Calculated properties

compound; symmetry; system; theory; result
monoclinic Ca₂Sr₅; C2/m; (001) facet, 9.1 Å thick; DFT (PBEsol); surface energy 0.48 J/m²
tetragonal RuTa₃; P4/mmm; -; DFT (r2SCAN); "reflectance at 589 nm 54.94 %; refractive index at 589 nm 3.452; refractive index at 193 nm 1.711"